Computed values

Compound & Space group & Functional & Result \\
\hline
Sc3GaO & Pm-3m & DFT-r2SCAN & Sc 3d contribution to N(E_F) in states per eV per Sc atom 0.90; Ga 4s contribution to N(E_F) in states per eV per Ga atom 0.00; Ga 4p contribution to N(E_F) in states per eV per Ga atom 0.019; O 2p contribution to N(E_F) in states per eV per O atom 0.040 \\
monoclinic KTeO2F & P21/c, No. 14 & r²SCAN + SOC & energy separation of the spin-split valence bands 0.00 meV; spin-splitting parameter α of the valence band 0.00 eV Å; spin-orbit-induced spin splitting in the conduction band 0.00 meV; spin-splitting coefficient α_CB 0.00 eV Å \\